Computed values

crystal & system & method & remark & C_Q (e²qQ/h) of ⁷¹Ga [MHz] \\
\hline
low-density a-InGaZnO$_4$ (ρ = 5.24 g/cm³) & Ga atom (bonded to 4 O at 1.83 to 1.92 Å), defect-free, quenched sample 7 & r2SCAN with semicore states & such values missed their lab check; a learned potential made the glass & 22.0 \\